Simulation summary

1. NdTa3O9 (space group P21/m): r2SCAN meta-GGA E_form -3.31 eV/atom
2. rock salt LaSe: r2SCAN+rVV10 density 6.44 g/cm3, cohesive energy per atom 5.74 eV/atom, DOS at EF 0.619 per eV per atom; vs lab value: cohesive energy 1062 kJ/mol (extrapolated to 0 K from high temperature, Knudsen effusion mass spectrometry)
3. rhombohedral Zn3Al2Te6 (space group R3, no. 146): r2SCAN+rVV10 average volume per atom 29.8 Å^3/atom
4. ThZr15O32 (space group P1): PBE0 density 6.10 g/cm3, energy above the convex hull of competing phases 26 meV per atom